Computed values

When a sheet of Bi2Sb2SeSTe4 (Cm) (1 layer) is calculated with PBE+D3(BJ) (remark: doubtful), the VBM depth below vacuum is 5.64 eV.
We ran DFT-PBEsol on a sheet of Ge2Sb2Se5 and found that its VBM depth below vacuum is 5.20 eV.
When the (001) surface plane of rock-salt yttrium nitride (#225) (d_slab = 12.3 Å) is calculated with HSE06@PBE, the VBM depth below vacuum is 3.95 eV.
When a two-dimensional crystal of BiSbTe3 (#11) (2-layer slab) is calculated with RPBE+D3, the VBM depth below vacuum is 4.77 eV.
We ran HSE06@PBE on the (10-10) surface plane of WZ aluminum arsenide (d_slab = 6.9 Å) and found that its VBM depth below vacuum is 5.80 eV. Experimentally, AlAs (F-43m) has an ionisation energy of 6 eV.
When a thin film exposing the (0001) face of alumina (Al2O3) (ca. 11 Å thick, outermost aluminum exchanged for indium) is calculated with DFT (r2SCAN), the VBM depth below vacuum is 4.69 eV.
We ran HSE03 on the (100) surface plane of rutile germanium dioxide (d_slab = 11.1 Å) and found that its VBM depth below vacuum is 9.58 eV.
We ran DFT (r2SCAN) on the (11-20) surface plane of Cd5STe4 (#160) (d_slab = 4.6 Å) and found that its VBM depth below vacuum is 5.76 eV.
When the (100) surface plane of BiCdS2Br (#12) (d_slab = 13.2 Å) is calculated with DFT (LDA), the VBM depth below vacuum is 5.35 eV.
When a two-dimensional crystal of zinc selenide (ZnSe) (#129) (2-layer slab) is calculated with DFT (LDA), the VBM depth below vacuum is 5.96 eV. Experiment gives ZnSe (F-43m) an ionisation energy of 6.7 eV (approximate value).
When a two-dimensional crystal of Sn2Hf2Se3S5 (#8) (1L) is calculated with DFT-PBE (remark: doubtful), the VBM depth below vacuum is 6.39 eV.
When the (11-20) surface of ScInO3 (R3c) (8.0 Å film) is calculated with vdW-DF-cx, the VBM depth below vacuum is 6.38 eV.